compound & symmetry & functional & result \\
\hline
Y3Co2Zn4 & C2/m & r2SCAN & Co–Zn nearest-neighbor distance 2.45 Å; Zn–Zn nearest-neighbor distance 2.48 Å; Y–Co nearest-neighbor distance 3.00 Å \\
Al1 Ga1 Ni4 Ti2 & #164 & r2SCAN & volume per atom 13 Å³ per atom \\
Sr2MnWO6 & C2/m & r2SCAN+U & single-crystal elastic constant C44 34.2 GPa; single-crystal elastic constant C55 65.2 GPa; single-crystal elastic constant C66 39.0 GPa; single-crystal elastic constant C15 -10.7 GPa; single-crystal elastic constant C25 -1.1 GPa; single-crystal elastic constant C35 -13.2 GPa \\
Al1 Au6 Ba2 Mg1 & #166 & r2SCAN & principal component of the electric field gradient at the barium site -3.53 ×10²¹ V/m²; η of the EFG at Ba 0.00; Ba quadrupolar coupling magnitude 20.2 MHz; highest nuclear quadrupole resonance frequency of barium 10.1 MHz; principal component of the electric field gradient at the magnesium site -2.73 ×10²¹ V/m²; η of the EFG at Mg 0.00 \\